First-principles data

We ran PBE-1/2 on Cl 3p, Lu 4f and O 2p on LuOCl (R-3m) (shells: Cl 3p Lu 4f O 2p) and found that its band gap in PBE-1/2 on Cl 3p, Lu 4f and O 2p is 6.68 eV.